Relaxed structures from a DFT study of Mn substituting for Si at the coincidence interface of C54 TiSi2(001) with Ta-terminated WC-type TaN(0001)

They can include metastable forms and reference structures, such as a clean host or a free molecule. Learned potentials proposed many of the starting structures, and made any amorphous part.

A periodic cell (MnN57Si83Ta76Ti42, net moment 2.5 μB), relaxed in r2SCAN with the first 59 atoms held:
259
Lattice="11.873 4.1324 0 2.3153 12.3972 0 0.4343 0.3208 24.1686" pbc="T T T"
Si 9.677 5.184 0.043
Si 1.862 6.778 0.019
Si 11.534 9.243 0.044
Si 6.886 9.517 0.03
Si 9.254 13.651 0
Si 4.654 2.365 0.056
Si 4.646 5.151 0.074
Si 6.914 6.719 0.055
Si 11.966 6.687 0.053
Ti 7.105 4.066 0.214
Ti 4.449 7.797 0.209
Si 2.211 9.549 0.192
Ti 6.93 12.13 0.25
Si 11.642 14.684 0.176
Ti 2.358 3.856 0.275
Ti 9.185 8.05 0.252
Ti 11.47 12.011 0.262
Ti 2.332 12.211 0.251
Si 2.337 1.17 0.476
Si 9.191 10.695 0.472
N 4.454 2.196 20.539
N 1.575 2.393 20.547
N 8.96 4.377 20.502
N 6.085 4.59 20.497
N 3.201 4.788 20.518
N 10.556 6.762 20.51
N 7.686 6.989 20.485
N 4.837 7.207 20.481
N 1.982 7.398 20.511
N 12.201 9.172 20.499
N 9.325 9.377 20.541
N 6.466 9.595 20.469
N 3.54 9.807 20.475
N 8.063 11.978 20.526
N 5.159 12.203 20.525
N 12.563 14.166 20.527
N 9.671 14.342 20.477
N 14.159 16.542 20.509
N 10.945 11.767 20.552
Ta 7.452 3.585 21.884
Ta 4.952 8.907 21.865
Ta 6.556 11.261 21.943
Ta 8.157 13.649 21.947
Ta 4.6 3.892 22.011
Ta 1.677 4.059 21.974
Ta 11.893 5.793 21.985
Ta 8.993 6.063 21.969
Ta 6.201 6.26 21.992
Ta 3.402 6.442 21.974
Ta 10.73 8.451 21.969
Ta 7.803 8.623 21.984
Ta 2.095 9.028 22.011
Ta 12.369 10.837 21.98
Ta 3.634 11.432 21.972
Ta 11.091 13.462 21.982
Ta 12.641 15.888 22.016
Ta 2.965 1.464 22.104
Ta 9.436 11.041 22.095
Si 5.025 10.939 24.163
Ti 3.351 5.928 2.219
Ti 8.178 5.94 2.204
Si 8.242 3.193 2.3
Si 5.744 4.528 2.283
Si 10.535 4.517 2.306
Si 0.966 4.558 2.295
Si 5.786 7.337 2.284
Si 10.559 7.314 2.27
Si 3.282 8.665 2.298
Ti 5.714 10.062 2.281
Si 12.851 11.484 2.326
Ti 8.123 14.207 2.308
Ti 1.02 1.832 2.396
Si 3.477 3.165 2.39
Si 8.045 8.712 2.354
Ti 10.506 10.039 2.393
Si 3.415 11.463 2.382
Si 8.093 11.481 2.422
Si 5.757 12.797 2.428
Si 10.424 12.805 2.396
Ti 12.858 14.197 2.364
Si 8.094 4.566 4.411
Ti 5.739 5.935 4.43
Ti 10.517 5.936 4.433
Si 3.394 7.306 4.432
Si 8.164 7.31 4.412
Si 5.672 8.66 4.42
Si 0.989 0.412 4.484
Ti 3.393 1.813 4.526
Si 1.048 3.23 4.508
Si 5.81 3.217 4.464
Si 3.331 4.562 4.461
Si 10.455 8.641 4.489
Ti 3.34 10.046 4.463
Ti 8.091 10.06 4.492
Ti 12.859 10.064 4.469
Si 5.738 11.424 4.478
Si 10.494 11.459 4.494
Si 8.059 12.844 4.505
Si 12.815 12.809 4.477
Ti 10.466 14.228 4.471
Si 12.869 15.593 4.465
Ti 6.915 8.006 6.531
Si 6.928 2.497 6.601
Ti 4.569 3.875 6.619
Ti 9.321 3.885 6.565
Si 2.213 5.251 6.648
Si 6.972 5.273 6.571
Si 11.731 5.291 6.589
Si 4.491 6.59 6.59
Si 9.26 6.59 6.556
Ti 2.159 7.978 6.591
Ti 11.665 7.999 6.639
Si 4.563 9.362 6.566
Si 9.323 9.398 6.591
Si 11.634 10.741 6.598
Si 2.126 10.753 6.576
Si 6.882 10.78 6.585
Ti 4.536 12.147 6.576
Ti 9.284 12.16 6.609
Si 6.944 13.546 6.642
Si 11.684 13.537 6.589
Si 2.138 2.502 6.653
Si 6.875 9.411 8.635
Si 4.533 10.726 8.646
Si 2.258 1.098 8.718
Ti 6.915 3.9 8.733
Si 6.831 6.647 8.655
Ti 9.3 7.979 8.674
Si 2.173 9.405 8.677
Si 9.217 10.745 8.696
Ti 11.65 12.133 8.704
Si 11.579 14.88 8.715
Ti 13.957 16.295 8.701
Si 4.53 2.478 8.794
Si 9.288 5.229 8.763
Si 4.598 5.276 8.761
Si 2.086 6.62 8.793
Si 11.615 6.609 8.805
Ti 4.502 7.999 8.769
Si 11.66 9.426 8.765
Ti 6.906 12.139 8.774
Si 9.34 13.555 8.763
Ti 2.151 3.876 8.865
Si 8.005 8.715 10.587
Si 3.43 11.496 10.607
Ti 1.144 1.799 10.825
Ti 7.969 6.107 10.805
Ti 10.313 10.001 10.828
Ti 5.727 10.081 10.817
Ti 12.957 14.297 10.82
Mn 8.549 3.472 10.911
Ti 3.323 5.76 10.862
Si 12.818 11.648 10.906
Si 10.414 12.731 10.889
Ti 8.213 14.394 10.851
Si 3.434 3.112 11.005
Si 5.91 4.57 11.05
Si 10.329 7.235 11.019
Si 5.659 7.471 11.031
Si 3.383 8.627 11.047
Si 5.759 12.696 11.023
Si 10.753 4.675 11.122
Si 12.569 8.844 11.061
Si 8.069 11.578 11.08
Ta 7.825 8.642 13.141
Ta 3.675 11.473 13.149
Ta 2.997 1.503 13.238
Ta 4.595 3.871 13.244
Ta 9.131 6.031 13.25
Ta 6.195 6.238 13.236
Ta 12.358 10.747 13.247
Ta 11.045 13.473 13.238
Ta 7.405 3.651 13.269
Ta 1.789 4.042 13.281
Ta 11.954 5.805 13.301
Ta 10.759 8.436 13.271
Ta 4.938 8.871 13.289
Ta 2.027 9.027 13.261
Ta 9.472 11.057 13.273
Ta 6.542 11.258 13.297
Ta 12.627 15.784 13.305
Ta 3.335 6.503 13.369
Ta 8.177 13.586 13.352
N 4.479 2.193 14.744
N 1.598 2.396 14.743
N 8.955 4.361 14.738
N 6.082 4.591 14.74
N 10.589 6.77 14.745
N 7.718 6.979 14.682
N 12.243 9.126 14.746
N 9.334 9.366 14.695
N 6.45 9.585 14.708
N 3.549 9.81 14.713
N 10.956 11.753 14.726
N 5.165 12.205 14.71
N 12.555 14.136 14.743
N 9.671 14.371 14.745
N 14.17 16.532 14.721
N 3.227 4.807 14.763
N 4.851 7.197 14.756
N 1.933 7.405 14.77
N 8.063 11.949 14.767
Ta 7.832 8.642 16.139
Ta 3.674 11.472 16.149
Ta 2.976 1.462 16.176
Ta 7.473 3.639 16.169
Ta 4.593 3.855 16.18
Ta 1.717 4.067 16.185
Ta 11.969 5.812 16.177
Ta 9.088 6.035 16.16
Ta 6.216 6.256 16.161
Ta 3.332 6.468 16.193
Ta 10.708 8.422 16.171
Ta 4.947 8.865 16.161
Ta 2.062 9.078 16.174
Ta 12.322 10.813 16.179
Ta 9.445 11.026 16.176
Ta 6.559 11.25 16.17
Ta 11.055 13.419 16.172
Ta 8.174 13.639 16.188
Ta 12.665 15.819 16.174
N 4.469 2.187 17.635
N 1.594 2.402 17.636
N 8.97 4.367 17.617
N 6.089 4.583 17.618
N 3.211 4.795 17.634
N 10.585 6.759 17.623
N 7.71 6.981 17.609
N 4.833 7.195 17.616
N 1.946 7.411 17.63
N 12.205 9.148 17.629
N 9.325 9.369 17.619
N 6.45 9.588 17.606
N 3.558 9.81 17.609
N 10.94 11.756 17.629
N 8.061 11.972 17.628
N 5.17 12.199 17.621
N 12.553 14.151 17.625
N 9.674 14.364 17.624
N 14.166 16.544 17.62
Ta 4.945 8.867 19.044
Ta 2.967 1.464 19.099
Ta 7.469 3.638 19.057
Ta 4.586 3.853 19.081
Ta 1.706 4.072 19.085
Ta 11.958 5.816 19.08
Ta 9.084 6.036 19.065
Ta 6.205 6.252 19.059
Ta 3.33 6.464 19.075
Ta 10.701 8.43 19.076
Ta 7.828 8.652 19.058
Ta 2.061 9.08 19.074
Ta 12.323 10.818 19.081
Ta 9.445 11.036 19.096
Ta 6.558 11.258 19.066
Ta 3.672 11.476 19.065
Ta 11.056 13.422 19.077
Ta 8.17 13.64 19.076
Ta 12.664 15.819 19.076

A periodic cell (MnN57Si83Ta76Ti42, net moment 2.7 μB), relaxed in r2SCAN with the first 59 atoms held:
259
Lattice="11.873 4.1324 0 2.3153 12.3972 0 0.4343 0.3208 24.1686" pbc="T T T"
Si 9.677 5.184 0.043
Si 1.862 6.778 0.019
Si 11.534 9.243 0.044
Si 6.886 9.517 0.03
Si 9.254 13.651 0
Si 4.654 2.365 0.056
Si 4.646 5.151 0.074
Si 6.914 6.719 0.055
Si 11.966 6.687 0.053
Ti 7.105 4.066 0.214
Ti 4.449 7.797 0.209
Si 2.211 9.549 0.192
Ti 6.93 12.13 0.25
Si 11.642 14.684 0.176
Ti 2.358 3.856 0.275
Ti 9.185 8.05 0.252
Ti 11.47 12.011 0.262
Ti 2.332 12.211 0.251
Si 2.337 1.17 0.476
Si 9.191 10.695 0.472
N 4.454 2.196 20.539
N 1.575 2.393 20.547
N 8.96 4.377 20.502
N 6.085 4.59 20.497
N 3.201 4.788 20.518
N 10.556 6.762 20.51
N 7.686 6.989 20.485
N 4.837 7.207 20.481
N 1.982 7.398 20.511
N 12.201 9.172 20.499
N 9.325 9.377 20.541
N 6.466 9.595 20.469
N 3.54 9.807 20.475
N 8.063 11.978 20.526
N 5.159 12.203 20.525
N 12.563 14.166 20.527
N 9.671 14.342 20.477
N 14.159 16.542 20.509
N 10.945 11.767 20.552
Ta 7.452 3.585 21.884
Ta 4.952 8.907 21.865
Ta 6.556 11.261 21.943
Ta 8.157 13.649 21.947
Ta 4.6 3.892 22.011
Ta 1.677 4.059 21.974
Ta 11.893 5.793 21.985
Ta 8.993 6.063 21.969
Ta 6.201 6.26 21.992
Ta 3.402 6.442 21.974
Ta 10.73 8.451 21.969
Ta 7.803 8.623 21.984
Ta 2.095 9.028 22.011
Ta 12.369 10.837 21.98
Ta 3.634 11.432 21.972
Ta 11.091 13.462 21.982
Ta 12.641 15.888 22.016
Ta 2.965 1.464 22.104
Ta 9.436 11.041 22.095
Si 5.025 10.939 24.163
Ti 3.366 5.932 2.22
Ti 8.192 5.937 2.203
Si 8.259 3.195 2.305
Si 5.756 4.537 2.292
Si 10.548 4.518 2.31
Si 0.981 4.564 2.295
Si 5.8 7.335 2.285
Si 10.574 7.315 2.263
Si 3.3 8.669 2.301
Si 8.059 8.71 2.348
Ti 5.73 10.069 2.28
Si 12.865 11.487 2.322
Ti 8.139 14.217 2.308
Ti 1.035 1.836 2.398
Si 3.495 3.172 2.386
Ti 10.519 10.042 2.388
Si 3.429 11.466 2.381
Si 8.107 11.497 2.41
Si 5.768 12.804 2.427
Si 10.442 12.815 2.404
Ti 12.875 14.201 2.37
Si 8.132 4.563 4.434
Ti 10.557 5.937 4.431
Si 3.441 7.308 4.434
Si 8.218 7.308 4.407
Si 5.72 8.666 4.416
Si 1.029 0.415 4.484
Ti 3.43 1.82 4.524
Si 1.083 3.235 4.509
Si 5.852 3.222 4.482
Si 3.373 4.566 4.463
Ti 5.792 5.938 4.452
Si 10.498 8.644 4.481
Ti 3.391 10.045 4.467
Ti 8.134 10.066 4.458
Ti 12.898 10.066 4.465
Si 5.788 11.429 4.484
Si 10.537 11.455 4.487
Si 8.092 12.85 4.494
Si 12.86 12.81 4.483
Ti 10.5 14.234 4.488
Si 12.904 15.594 4.477
Ti 6.964 7.97 6.508
Si 6.957 2.515 6.649
Ti 4.602 3.879 6.628
Ti 9.374 3.871 6.602
Si 2.258 5.247 6.639
Si 7.022 5.257 6.628
Si 11.773 5.299 6.579
Si 4.539 6.595 6.601
Si 9.299 6.558 6.565
Ti 2.216 7.977 6.59
Ti 11.701 8.009 6.639
Si 4.643 9.362 6.586
Si 9.296 9.365 6.57
Si 2.186 10.749 6.573
Si 11.693 10.747 6.592
Si 6.951 10.778 6.577
Ti 4.576 12.151 6.581
Ti 9.342 12.187 6.585
Si 6.992 13.547 6.63
Si 11.741 13.532 6.588
Si 2.185 2.51 6.658
Si 9.328 10.734 8.572
Si 2.33 1.094 8.721
Si 6.913 6.744 8.732
Ti 9.403 7.934 8.674
Si 2.276 9.409 8.666
Mn 7.109 9.479 8.669
Si 4.766 10.687 8.651
Ti 11.717 12.142 8.699
Si 11.711 14.854 8.742
Ti 14.07 16.29 8.667
Si 4.588 2.487 8.8
Si 9.419 5.224 8.777
Si 4.635 5.28 8.772
Si 2.114 6.608 8.764
Si 11.694 6.61 8.794
Ti 4.564 7.985 8.777
Si 11.69 9.44 8.774
Ti 7.004 12.195 8.788
Si 9.429 13.531 8.778
Ti 2.177 3.876 8.878
Ti 7.022 3.886 8.859
Si 7.941 8.375 10.61
Si 3.522 11.443 10.561
Ti 1.185 1.782 10.819
Ti 8.026 5.825 10.821
Ti 10.093 9.87 10.78
Ti 13.07 14.297 10.806
Ti 3.283 5.76 10.86
Ti 5.838 10.049 10.894
Si 12.993 11.669 10.905
Si 10.484 12.546 10.902
Ti 8.283 14.418 10.866
Si 3.462 3.103 11.011
Si 8.515 3.063 11.025
Si 5.699 4.646 11.022
Si 10.821 4.594 11.017
Si 10.329 7.121 11.042
Si 5.66 7.412 11.038
Si 5.712 12.665 11.045
Si 3.452 8.664 11.062
Si 12.492 8.89 11.066
Si 8.033 11.757 11.166
Ta 3.663 11.466 13.129
Ta 2.971 1.507 13.247
Ta 7.817 8.636 13.169
Ta 12.334 10.772 13.219
Ta 11.018 13.494 13.216
Ta 7.368 3.663 13.267
Ta 4.575 3.863 13.261
Ta 1.766 4.051 13.265
Ta 11.925 5.803 13.275
Ta 9.105 6.056 13.282
Ta 6.179 6.218 13.258
Ta 10.734 8.448 13.256
Ta 4.938 8.859 13.303
Ta 2.019 9.036 13.265
Ta 9.461 11.065 13.27
Ta 6.53 11.254 13.323
Ta 12.589 15.794 13.251
Ta 3.324 6.505 13.376
Ta 8.139 13.587 13.365
N 1.577 2.399 14.732
N 8.937 4.366 14.726
N 10.579 6.782 14.745
N 7.701 6.977 14.707
N 12.229 9.136 14.728
N 9.322 9.375 14.698
N 6.444 9.582 14.727
N 3.539 9.812 14.711
N 10.94 11.77 14.714
N 5.145 12.204 14.714
N 12.541 14.148 14.723
N 9.654 14.376 14.736
N 14.144 16.532 14.691
N 4.46 2.195 14.757
N 6.063 4.588 14.755
N 3.207 4.808 14.763
N 4.838 7.194 14.769
N 1.917 7.409 14.761
N 8.053 11.952 14.776
Ta 3.659 11.474 16.143
Ta 2.959 1.463 16.178
Ta 7.462 3.64 16.169
Ta 4.577 3.856 16.188
Ta 1.702 4.071 16.179
Ta 11.955 5.815 16.167
Ta 9.078 6.038 16.165
Ta 6.204 6.257 16.174
Ta 3.318 6.47 16.195
Ta 10.7 8.428 16.167
Ta 7.823 8.646 16.15
Ta 4.936 8.866 16.169
Ta 2.05 9.082 16.169
Ta 12.311 10.82 16.169
Ta 9.435 11.032 16.177
Ta 6.547 11.253 16.18
Ta 11.044 13.425 16.164
Ta 8.161 13.642 16.193
Ta 12.653 15.821 16.16
N 4.459 2.188 17.638
N 1.583 2.404 17.632
N 8.964 4.367 17.614
N 6.081 4.583 17.622
N 3.2 4.797 17.634
N 10.579 6.762 17.62
N 7.703 6.982 17.614
N 4.823 7.197 17.62
N 1.937 7.414 17.627
N 12.197 9.152 17.624
N 9.319 9.373 17.621
N 6.442 9.589 17.612
N 3.549 9.813 17.607
N 10.934 11.76 17.625
N 8.054 11.974 17.631
N 5.16 12.201 17.622
N 12.545 14.155 17.619
N 9.667 14.366 17.623
N 14.156 16.545 17.613
Ta 4.94 8.868 19.047
Ta 2.961 1.466 19.099
Ta 7.465 3.638 19.057
Ta 4.581 3.854 19.084
Ta 1.701 4.073 19.083
Ta 11.954 5.817 19.078
Ta 9.081 6.037 19.066
Ta 6.2 6.252 19.063
Ta 3.325 6.465 19.076
Ta 10.697 8.432 19.075
Ta 7.825 8.653 19.061
Ta 2.056 9.082 19.072
Ta 12.319 10.82 19.078
Ta 9.442 11.037 19.096
Ta 6.554 11.26 19.069
Ta 3.666 11.477 19.063
Ta 11.053 13.423 19.075
Ta 8.166 13.642 19.078
Ta 12.66 15.82 19.072

A periodic cell (MnN57Si83Ta76Ti42, net moment 2.4 μB), relaxed in r2SCAN with the first 59 atoms held:
259
Lattice="11.873 4.1324 0 2.3153 12.3972 0 0.4343 0.3208 24.1686" pbc="T T T"
Si 9.677 5.184 0.043
Si 1.862 6.778 0.019
Si 11.534 9.243 0.044
Si 6.886 9.517 0.03
Si 9.254 13.651 0
Si 4.654 2.365 0.056
Si 4.646 5.151 0.074
Si 6.914 6.719 0.055
Si 11.966 6.687 0.053
Ti 7.105 4.066 0.214
Ti 4.449 7.797 0.209
Si 2.211 9.549 0.192
Ti 6.93 12.13 0.25
Si 11.642 14.684 0.176
Ti 2.358 3.856 0.275
Ti 9.185 8.05 0.252
Ti 11.47 12.011 0.262
Ti 2.332 12.211 0.251
Si 2.337 1.17 0.476
Si 9.191 10.695 0.472
N 4.454 2.196 20.539
N 1.575 2.393 20.547
N 8.96 4.377 20.502
N 6.085 4.59 20.497
N 3.201 4.788 20.518
N 10.556 6.762 20.51
N 7.686 6.989 20.485
N 4.837 7.207 20.481
N 1.982 7.398 20.511
N 12.201 9.172 20.499
N 9.325 9.377 20.541
N 6.466 9.595 20.469
N 3.54 9.807 20.475
N 8.063 11.978 20.526
N 5.159 12.203 20.525
N 12.563 14.166 20.527
N 9.671 14.342 20.477
N 14.159 16.542 20.509
N 10.945 11.767 20.552
Ta 7.452 3.585 21.884
Ta 4.952 8.907 21.865
Ta 6.556 11.261 21.943
Ta 8.157 13.649 21.947
Ta 4.6 3.892 22.011
Ta 1.677 4.059 21.974
Ta 11.893 5.793 21.985
Ta 8.993 6.063 21.969
Ta 6.201 6.26 21.992
Ta 3.402 6.442 21.974
Ta 10.73 8.451 21.969
Ta 7.803 8.623 21.984
Ta 2.095 9.028 22.011
Ta 12.369 10.837 21.98
Ta 3.634 11.432 21.972
Ta 11.091 13.462 21.982
Ta 12.641 15.888 22.016
Ta 2.965 1.464 22.104
Ta 9.436 11.041 22.095
Si 5.025 10.939 24.163
Ti 3.332 5.943 2.219
Ti 8.159 5.948 2.205
Si 8.223 3.2 2.304
Si 5.725 4.543 2.281
Si 10.514 4.518 2.308
Si 0.948 4.564 2.29
Si 10.54 7.317 2.276
Si 5.766 7.353 2.299
Si 3.265 8.677 2.304
Si 8.024 8.725 2.345
Ti 5.693 10.073 2.288
Si 12.835 11.49 2.328
Ti 8.101 14.217 2.311
Ti 1.002 1.833 2.4
Si 3.454 3.174 2.394
Ti 10.489 10.046 2.397
Si 3.388 11.467 2.405
Si 8.077 11.489 2.422
Si 5.738 12.8 2.433
Si 10.4 12.815 2.389
Ti 12.838 14.203 2.374
Si 3.26 4.58 4.449
Si 8.028 4.576 4.408
Ti 5.67 5.949 4.444
Ti 10.453 5.941 4.435
Si 8.085 7.328 4.402
Si 5.586 8.678 4.437
Si 0.927 0.417 4.507
Ti 3.325 1.83 4.525
Si 0.978 3.241 4.507
Si 5.74 3.231 4.47
Si 3.328 7.325 4.452
Si 10.384 8.653 4.486
Ti 3.269 10.056 4.491
Ti 8.013 10.074 4.49
Ti 12.781 10.08 4.47
Si 5.659 11.447 4.497
Si 10.421 11.472 4.497
Si 12.752 12.81 4.483
Si 7.989 12.857 4.504
Ti 10.396 14.245 4.472
Si 12.81 15.6 4.488
Si 9.18 6.624 6.525
Ti 6.839 8.029 6.527
Si 2.06 2.514 6.645
Si 6.837 2.53 6.622
Ti 4.482 3.903 6.609
Ti 9.238 3.918 6.568
Si 2.14 5.285 6.62
Si 6.891 5.27 6.589
Si 11.649 5.307 6.613
Si 4.42 6.62 6.612
Ti 2.094 8.022 6.631
Ti 11.586 8.027 6.636
Si 4.477 9.428 6.642
Si 9.245 9.441 6.58
Si 6.804 10.805 6.588
Si 11.562 10.785 6.607
Ti 4.446 12.167 6.639
Ti 9.21 12.202 6.617
Si 6.866 13.558 6.636
Si 11.607 13.558 6.571
Si 13.932 14.906 6.638
Si 6.713 6.663 8.627
Ti 9.185 8.005 8.634
Si 6.739 9.44 8.623
Si 11.509 14.926 8.641
Si 4.43 2.498 8.732
Si 9.239 5.344 8.709
Si 11.515 9.457 8.75
Si 9.097 10.78 8.698
Ti 11.501 12.194 8.721
Si 2.115 1.153 8.78
Ti 2.048 3.901 8.814
Ti 6.874 3.92 8.819
Si 4.503 5.285 8.788
Si 1.97 6.648 8.767
Si 11.495 6.625 8.798
Ti 4.395 8.035 8.806
Si 2.027 9.463 8.779
Si 4.368 10.779 8.772
Ti 6.772 12.16 8.778
Si 9.216 13.601 8.786
Ti 13.874 16.316 8.759
Si 7.94 8.765 10.553
Ti 3.004 5.564 10.841
Ti 7.844 6.155 10.765
Ti 10.179 10.006 10.823
Mn 3.143 10.243 10.779
Si 12.591 11.533 10.824
Ti 12.443 14.194 10.841
Ti 7.951 14.337 10.812
Ti 1.053 2.198 10.851
Si 9.249 4.151 10.945
Ti 5.696 10.094 10.854
Si 5.433 12.691 10.934
Si 3.432 3.036 11.014
Si 5.71 4.613 11.005
Si 10.184 7.279 10.975
Si 10.157 12.68 11.034
Si 5.822 7.572 11.082
Si 12.389 8.937 11.092
Si 7.948 11.611 11.093
Si 3.425 8.031 11.204
Si 14.079 16.493 11.253
Ta 7.511 3.622 13.145
Ta 7.844 8.64 13.131
Ta 3.037 1.5 13.23
Ta 4.628 3.836 13.244
Ta 9.145 6.012 13.202
Ta 6.24 6.203 13.244
Ta 2.068 9.054 13.236
Ta 12.377 10.738 13.237
Ta 3.719 11.477 13.209
Ta 1.786 4.043 13.276
Ta 11.993 5.748 13.321
Ta 3.376 6.474 13.35
Ta 10.778 8.403 13.251
Ta 4.956 8.87 13.282
Ta 9.486 11.027 13.295
Ta 6.581 11.272 13.297
Ta 11.099 13.398 13.306
Ta 8.251 13.579 13.327
Ta 12.671 15.765 13.315
N 4.518 2.173 14.732
N 1.626 2.387 14.737
N 8.982 4.343 14.708
N 6.132 4.554 14.7
N 10.614 6.752 14.736
N 7.744 6.96 14.664
N 4.874 7.19 14.742
N 1.971 7.395 14.746
N 12.255 9.114 14.737
N 9.354 9.346 14.698
N 6.476 9.575 14.696
N 3.57 9.811 14.717
N 10.977 11.724 14.745
N 5.2 12.2 14.728
N 9.714 14.365 14.736
N 3.251 4.784 14.754
N 8.087 11.941 14.767
N 12.588 14.123 14.757
N 14.195 16.514 14.752
Ta 7.497 3.627 16.143
Ta 9.107 6.023 16.145
Ta 6.237 6.241 16.149
Ta 7.85 8.63 16.133
Ta 2.999 1.454 16.175
Ta 4.619 3.842 16.169
Ta 1.74 4.056 16.179
Ta 11.987 5.804 16.181
Ta 3.356 6.455 16.185
Ta 10.724 8.409 16.165
Ta 4.968 8.855 16.157
Ta 2.085 9.066 16.171
Ta 12.346 10.8 16.176
Ta 9.464 11.013 16.183
Ta 6.58 11.242 16.172
Ta 3.697 11.464 16.163
Ta 11.078 13.408 16.184
Ta 8.198 13.631 16.181
Ta 12.687 15.809 16.179
N 4.486 2.181 17.63
N 1.609 2.397 17.635
N 8.982 4.36 17.608
N 6.108 4.574 17.607
N 3.227 4.787 17.627
N 10.596 6.751 17.618
N 7.723 6.972 17.6
N 4.848 7.187 17.608
N 1.962 7.402 17.626
N 12.218 9.14 17.625
N 9.337 9.359 17.617
N 6.464 9.579 17.603
N 3.574 9.801 17.611
N 10.955 11.746 17.632
N 8.076 11.967 17.628
N 5.187 12.195 17.625
N 12.57 14.143 17.628
N 9.689 14.361 17.619
N 14.179 16.538 17.626
Ta 4.953 8.861 19.043
Ta 2.975 1.462 19.099
Ta 7.477 3.634 19.051
Ta 4.595 3.85 19.077
Ta 1.714 4.069 19.083
Ta 11.965 5.814 19.081
Ta 9.09 6.032 19.06
Ta 6.213 6.247 19.054
Ta 3.338 6.459 19.072
Ta 10.708 8.426 19.074
Ta 7.835 8.647 19.056
Ta 2.07 9.075 19.073
Ta 12.331 10.814 19.08
Ta 9.452 11.031 19.097
Ta 6.567 11.254 19.067
Ta 3.68 11.472 19.068
Ta 11.064 13.418 19.079
Ta 8.178 13.637 19.073
Ta 12.671 15.816 19.076
